Relaxed structures from a DFT study of the etch step CH3F(g) → CH3 (on 1 As) + F (on 1 Ga) (CH3F breaking its C-F bond) on bare GaAs(110)

They can include metastable forms, forms that only their symmetry keeps from distorting, and reference structures, such as a clean host or a free molecule. Many lattices were held, and may come from another functional. Learned potentials proposed many of the starting structures, and made any amorphous part.

A slab (30 As, 1 C, 1 F, 30 Ga and 3 H atoms), relaxed in r2SCAN+rVV10 with the first 24 atoms held:
65
Lattice="11.9803 0 0 0 11.2952 0 0 0 25" pbc="T T F"
As 1.997 1.584 6
As 5.99 1.583 6.001
As 9.984 1.584 6
As 1.997 7.231 6
As 5.99 7.231 6
As 9.984 7.231 6
Ga 0 0.397 6.671
Ga 3.993 0.396 6.671
Ga 7.987 0.396 6.671
Ga 0 6.044 6.671
Ga 3.993 6.044 6.671
Ga 7.987 6.044 6.671
Ga 1.996 2.787 8.159
Ga 5.99 2.787 8.159
Ga 9.984 2.787 8.159
As 0 4.211 8.239
As 3.993 4.21 8.239
As 7.987 4.21 8.239
Ga 1.997 8.434 8.158
Ga 5.99 8.434 8.159
Ga 9.984 8.434 8.158
As 0 9.858 8.238
As 3.993 9.858 8.238
As 7.987 9.858 8.238
Ga 3.988 0 10.233
Ga 7.987 0.001 10.235
As 1.995 1.438 10.238
As 5.988 1.436 10.235
As 9.984 1.435 10.237
Ga 0 5.647 10.235
Ga 3.991 5.647 10.236
Ga 7.988 5.648 10.234
As 1.995 7.084 10.239
As 5.991 7.083 10.237
As 9.984 7.084 10.237
Ga 0.001 11.293 10.237
As 3.99 4.213 12.236
As 7.985 4.215 12.233
As 11.979 4.215 12.234
As 0.002 9.862 12.238
As 3.992 9.871 12.219
As 7.985 9.861 12.235
Ga 1.994 2.787 12.319
Ga 5.988 2.789 12.31
Ga 9.981 2.792 12.31
Ga 2.004 8.442 12.313
Ga 5.983 8.443 12.307
Ga 9.983 8.44 12.31
Ga 0.006 0.407 13.807
Ga 7.992 0.407 13.801
Ga 7.994 6.05 13.801
Ga -0.001 6.051 13.801
Ga 3.985 6.051 13.803
Ga 3.987 0.328 13.887
As 1.998 1.595 14.477
As 5.99 1.586 14.464
As 9.985 1.594 14.479
As 1.993 7.243 14.481
As 5.991 7.232 14.469
As 9.983 7.244 14.479
F 3.952 10.144 15.625
H 5.8 10.226 16.472
C 4.759 10.231 16.793
H 4.499 11.159 17.303
H 4.524 9.355 17.394

A slab (30 As, 1 C, 1 F, 30 Ga and 3 H atoms), relaxed in r2SCAN+rVV10 with the first 24 atoms held:
65
Lattice="11.9803 0 0 0 11.2952 0 0 0 25" pbc="T T F"
As 1.997 1.584 6
As 5.99 1.583 6.001
As 9.984 1.584 6
As 1.997 7.231 6
As 5.99 7.231 6
As 9.984 7.231 6
Ga 0 0.397 6.671
Ga 3.993 0.396 6.671
Ga 7.987 0.396 6.671
Ga 0 6.044 6.671
Ga 3.993 6.044 6.671
Ga 7.987 6.044 6.671
Ga 1.996 2.787 8.159
Ga 5.99 2.787 8.159
Ga 9.984 2.787 8.159
As 0 4.211 8.239
As 3.993 4.21 8.239
As 7.987 4.21 8.239
Ga 1.997 8.434 8.158
Ga 5.99 8.434 8.159
Ga 9.984 8.434 8.158
As 0 9.858 8.238
As 3.993 9.858 8.238
As 7.987 9.858 8.238
Ga 7.986 0.003 10.244
As 1.992 1.431 10.23
As 5.983 1.437 10.241
As 9.994 1.423 10.232
Ga 3.975 5.648 10.23
Ga 11.978 5.648 10.235
Ga 8 5.653 10.221
As 1.989 7.089 10.244
As 5.987 7.064 10.212
As 9.986 7.09 10.24
Ga 0.006 11.278 10.249
Ga 3.985 11.288 10.251
As 0.007 4.211 12.219
As 3.979 4.184 12.209
As 7.986 4.166 12.175
Ga 5.949 8.527 12.18
Ga 1.981 2.741 12.328
Ga 10 2.769 12.305
Ga 9.982 8.45 12.31
Ga 2.028 8.462 12.309
As 0.006 9.868 12.274
As 3.975 9.936 12.273
As 7.985 9.88 12.268
Ga 5.976 2.739 12.358
Ga 0.009 0.436 13.84
Ga 7.943 0.446 13.839
Ga 3.8 5.95 13.817
Ga 8.172 5.925 13.766
Ga 0.015 6.023 13.805
Ga 3.958 0.198 14.2
As 6.005 6.988 14.15
As 1.981 1.631 14.487
As 5.962 1.611 14.508
As 9.969 1.605 14.477
As 10.014 7.243 14.503
As 1.959 7.28 14.524
F 3.901 10.305 15.571
C 6.163 8.163 15.715
H 7.139 8.648 15.651
H 5.361 8.905 15.698
H 6.109 7.557 16.62

A slab (30 As, 1 C, 1 F, 30 Ga and 3 H atoms), relaxed in r2SCAN+rVV10 with the first 24 atoms held:
65
Lattice="11.9803 0 0 0 11.2952 0 0 0 25" pbc="T T F"
As 1.997 1.584 6
As 5.99 1.583 6.001
As 9.984 1.584 6
As 1.997 7.231 6
As 5.99 7.231 6
As 9.984 7.231 6
Ga 0 0.397 6.671
Ga 3.993 0.396 6.671
Ga 7.987 0.396 6.671
Ga 0 6.044 6.671
Ga 3.993 6.044 6.671
Ga 7.987 6.044 6.671
Ga 1.996 2.787 8.159
Ga 5.99 2.787 8.159
Ga 9.984 2.787 8.159
As 0 4.211 8.239
As 3.993 4.21 8.239
As 7.987 4.21 8.239
Ga 1.997 8.434 8.158
Ga 5.99 8.434 8.159
Ga 9.984 8.434 8.158
As 0 9.858 8.238
As 3.993 9.858 8.238
As 7.987 9.858 8.238
Ga 3.992 0.002 10.234
Ga 7.99 -0.001 10.238
As 1.998 1.439 10.237
As 5.992 1.433 10.235
As 9.988 1.433 10.236
Ga 3.992 5.644 10.237
Ga 7.986 5.65 10.233
Ga 11.976 5.648 10.237
As 1.995 7.08 10.238
As 5.989 7.083 10.238
As 9.982 7.087 10.237
Ga 0.007 11.293 10.24
As 0 4.213 12.231
As 3.994 4.211 12.235
As 7.983 4.209 12.227
As 0.004 9.857 12.24
As 3.992 9.867 12.218
As 7.988 9.859 12.238
Ga 1.996 2.788 12.317
Ga 5.989 2.781 12.312
Ga 9.984 2.791 12.308
Ga 2.005 8.435 12.314
Ga 5.983 8.443 12.308
Ga 9.985 8.434 12.314
Ga 0.008 0.405 13.807
Ga 7.993 0.407 13.803
Ga 3.984 6.04 13.806
Ga 7.989 6.037 13.8
Ga 11.976 6.041 13.806
Ga 3.987 0.329 13.882
As 1.999 1.596 14.47
As 5.991 1.583 14.466
As 9.988 1.593 14.475
As 1.992 7.233 14.481
As 5.99 7.228 14.464
As 9.98 7.233 14.481
F 3.904 10.18 15.642
H 5.817 10.124 16.345
C 4.805 10.185 16.743
H 4.56 9.308 17.338
H 4.644 11.112 17.291

A slab (30 As, 1 C, 1 F, 30 Ga and 3 H atoms), relaxed in r2SCAN+rVV10 with the first 24 atoms held:
65
Lattice="11.9803 0 0 0 11.2952 0 0 0 25" pbc="T T F"
As 1.997 1.584 6
As 5.99 1.583 6.001
As 9.984 1.584 6
As 1.997 7.231 6
As 5.99 7.231 6
As 9.984 7.231 6
Ga 0 0.397 6.671
Ga 3.993 0.396 6.671
Ga 7.987 0.396 6.671
Ga 0 6.044 6.671
Ga 3.993 6.044 6.671
Ga 7.987 6.044 6.671
Ga 1.996 2.787 8.159
Ga 5.99 2.787 8.159
Ga 9.984 2.787 8.159
As 0 4.211 8.239
As 3.993 4.21 8.239
As 7.987 4.21 8.239
Ga 1.997 8.434 8.158
Ga 5.99 8.434 8.159
Ga 9.984 8.434 8.158
As 0 9.858 8.238
As 3.993 9.858 8.238
As 7.987 9.858 8.238
As 1.996 1.433 10.235
As 5.987 1.432 10.236
As 9.984 1.432 10.235
Ga 3.991 5.649 10.234
Ga 7.985 5.652 10.231
Ga 11.978 5.653 10.233
As 1.996 7.087 10.238
As 5.987 7.086 10.236
As 9.981 7.087 10.235
Ga 0.001 11.292 10.239
Ga 7.986 11.293 10.238
Ga 3.99 11.286 10.252
As 3.991 4.203 12.222
As 7.985 4.21 12.219
As 11.976 4.214 12.22
As 0.001 9.864 12.244
As 7.984 9.864 12.242
Ga 1.987 2.787 12.308
Ga 5.991 2.782 12.312
Ga 9.981 2.79 12.304
Ga 2.002 8.442 12.313
Ga 5.984 8.443 12.308
Ga 9.983 8.442 12.31
As 3.991 9.873 12.267
Ga -0.001 0.416 13.806
Ga 7.978 0.412 13.807
Ga 3.991 6.028 13.794
Ga 8.007 6.032 13.793
Ga 11.973 6.037 13.795
Ga 3.981 0.366 13.916
As 1.98 1.622 14.471
As 5.992 1.608 14.474
As 9.978 1.599 14.473
As 1.994 7.218 14.469
As 6 7.206 14.45
As 9.987 7.238 14.476
F 3.869 10.681 16.08
H 4.665 8.829 16.378
C 3.988 9.518 16.885
H 2.992 9.09 16.984
H 4.389 9.84 17.844
